Simulation summary

## HCN adsorbed on Al/Ru-terminated RuAl(110)
RPBE//rev-vdW-DF2 results
remark: the same calculation in rev-vdW-DF2 missed its lab check on binding energies
harmonic Gibbs free energy of adsorption at 10 Pa and 200 °C: -0.21 eV
harmonic Gibbs free energy of adsorption at 10 Pa and 300 °C: 0.05 eV
harmonic Gibbs free energy of adsorption at 10 Pa and 400 °C: 0.30 eV

## CH3C(O)CHCCH2 on η2-CuAl(001) with mixed Al/Cu termination (cell axes ordered b < c < a)
optB88-vdW//rev-vdW-DF2 results
remark: the same calculation in rev-vdW-DF2 missed its lab check on binding energies
harmonic Gibbs free energy of adsorption at 10 Pa and 200 °C: -1.93 eV
harmonic Gibbs free energy of adsorption at 10 Pa and 300 °C: -1.62 eV
harmonic Gibbs free energy of adsorption at 10 Pa and 400 °C: -1.32 eV

## NH3/Ir(100)
optB88-vdW//rev-vdW-DF2 results
remark: the same calculation in rev-vdW-DF2 missed its lab check on binding energies
harmonic Gibbs free energy of adsorption at 10 Pa and 200 °C: -0.23 eV
harmonic Gibbs free energy of adsorption at 10 Pa and 300 °C: -0.01 eV
harmonic Gibbs free energy of adsorption at 10 Pa and 400 °C: 0.20 eV

## CH3CCH on Al/Cu-terminated θ-CuAl2(101)
optB88-vdW//rev-vdW-DF2 results
remark: the same calculation in rev-vdW-DF2 missed its lab check on binding energies
harmonic Gibbs free energy of adsorption at 10 Pa and 200 °C: -0.65 eV
harmonic Gibbs free energy of adsorption at 10 Pa and 300 °C: -0.39 eV
harmonic Gibbs free energy of adsorption at 10 Pa and 400 °C: -0.12 eV

## NO(ads) on the mixed Si–Ti termination of C54-TiSi2(131) (unit cell edges a < b < c)
rev-vdW-DF2 results
remark: this method missed its lab check on binding energies
harmonic Gibbs free energy of adsorption at 10 Pa and 200 °C: -2.47 eV
harmonic Gibbs free energy of adsorption at 10 Pa and 300 °C: -2.21 eV
harmonic Gibbs free energy of adsorption at 10 Pa and 400 °C: -1.95 eV

## AlH2(N(CH3)2) adsorbed on Al-terminated Ni2Al3(10-11)
optB88-vdW//rev-vdW-DF2 results
remark: the same calculation in rev-vdW-DF2 missed its lab check on binding energies
harmonic Gibbs free energy of adsorption at 10 Pa and 200 °C: -1.32 eV
harmonic Gibbs free energy of adsorption at 10 Pa and 300 °C: -1.04 eV
harmonic Gibbs free energy of adsorption at 10 Pa and 400 °C: -0.76 eV

## Al(C2H5)2Cl adsorbed on Al-terminated D023-ZrAl3(110)
r²SCAN+rVV10//rev-vdW-DF2 results
remark: the same calculation in rev-vdW-DF2 missed its lab check on binding energies; some starts fell apart, so it may be short-lived
harmonic Gibbs free energy of adsorption at 10 Pa and 200 °C: -0.40 eV
harmonic Gibbs free energy of adsorption at 10 Pa and 300 °C: -0.12 eV
harmonic Gibbs free energy of adsorption at 10 Pa and 400 °C: 0.15 eV

## CH3I(ads) on the mixed Ni–Si termination of NiSi(010) (unit cell edges b < a < c)
optB88-vdW//rev-vdW-DF2 results
remark: the same calculation in rev-vdW-DF2 missed its lab check on binding energies
harmonic Gibbs free energy of adsorption at 10 Pa and 200 °C: 0.43 eV
harmonic Gibbs free energy of adsorption at 10 Pa and 300 °C: 0.65 eV
harmonic Gibbs free energy of adsorption at 10 Pa and 400 °C: 0.86 eV

## CH2CF2/Rh(100)
optB88-vdW//rev-vdW-DF2 results
remark: the same calculation in rev-vdW-DF2 missed its lab check on binding energies
harmonic Gibbs free energy of adsorption at 10 Pa and 200 °C: -0.17 eV
harmonic Gibbs free energy of adsorption at 10 Pa and 300 °C: 0.08 eV
harmonic Gibbs free energy of adsorption at 10 Pa and 400 °C: 0.33 eV

## SiH2F2/HfSi(210) (Si termination, lattice parameters b < c < a)
rev-vdW-DF2 results
remark: this method missed its lab check on binding energies; some starts fell apart, so it may be short-lived
harmonic Gibbs free energy of adsorption at 10 Pa and 200 °C: -0.09 eV
harmonic Gibbs free energy of adsorption at 10 Pa and 300 °C: 0.17 eV
harmonic Gibbs free energy of adsorption at 10 Pa and 400 °C: 0.43 eV

## CH3I/Pt(111)
rev-vdW-DF2 results
remark: this method missed its lab check on binding energies
harmonic Gibbs free energy of adsorption at 10 Pa and 200 °C: 0.08 eV
harmonic Gibbs free energy of adsorption at 10 Pa and 300 °C: 0.31 eV
harmonic Gibbs free energy of adsorption at 10 Pa and 400 °C: 0.53 eV

## AlCpCl2 adsorbed on Al-terminated NiAl(100)
rev-vdW-DF2 results
remark: this method missed its lab check on binding energies; an adsorbate's ring lies on the surface, and has nearly left its metal; some starts fell apart, so it may be short-lived
harmonic Gibbs free energy of adsorption at 10 Pa and 200 °C: -1.82 eV
harmonic Gibbs free energy of adsorption at 10 Pa and 300 °C: -1.51 eV
harmonic Gibbs free energy of adsorption at 10 Pa and 400 °C: -1.21 eV

## Si(CH3)3(N(C(CH3)(NCH3))(CH3)) adsorbed on Ni(111)
r²SCAN+rVV10//rev-vdW-DF2 results
remark: the same calculation in rev-vdW-DF2 missed its lab check on binding energies
harmonic Gibbs free energy of adsorption at 10 Pa and 200 °C: -0.17 eV
harmonic Gibbs free energy of adsorption at 10 Pa and 300 °C: 0.19 eV
harmonic Gibbs free energy of adsorption at 10 Pa and 400 °C: 0.54 eV

## SiI4 adsorbed on the Si/Ti-terminated Ti5Si3(0001) surface
rev-vdW-DF2 results
remark: this method missed its lab check on binding energies; the program warned about an electronic state; some starts fell apart, so it may be short-lived
harmonic Gibbs free energy of adsorption at 10 Pa and 200 °C: -1.00 eV
harmonic Gibbs free energy of adsorption at 10 Pa and 300 °C: -0.75 eV
harmonic Gibbs free energy of adsorption at 10 Pa and 400 °C: -0.49 eV